DFT results

Calculations on trigonal BaAsTeO6 (space group No. 149) with r²SCAN yield an ε″ (interband, 3 eV) of 0.22 and an ε″ (interband, 5 eV) of 0.97.